Simulation summary

rev-vdW-DF2 predicts that a Ba dopant on a Zr site (Ba_Zr) in 1T-zirconium ditelluride (1 out of 9) has a substitutional energy of 1.39 eV. r²SCAN gives an Al dopant on a Zn site (Al_Zn) (next to 2 Ni and 7 Zn) in Zn6Ni (Cmcm) (1 out of 24) a substitutional energy of -0.35 eV. r2SCAN+rVV10 predicts that a Li dopant on a vanadium site (Li_V) in CsCl-type RuV (1 out of 16) has an average DOS within approximately ±0.4 eV of the Fermi level of 1.205 states/eV per atom. In the lab, BaSnO3 (Pm-3m) shows an ionisation energy of 7.01 eV. r²SCAN predicts that barium tin oxide (11-20) (R-3) (film 8.5 angstroms in thickness) has a valence band maximum below the vacuum level of 5.66 eV.